DFT results

Task: estimate the HSE06 result for ordered Ba0.5Ca0.5F3 [P2/m, #10].
Answer: calculated least direct gap 2.36 eV

Q: What does r2SCAN give for Zn(H2PO2)2 [Pmma, #51]?
A: The formation energy is -1.2 eV per atom.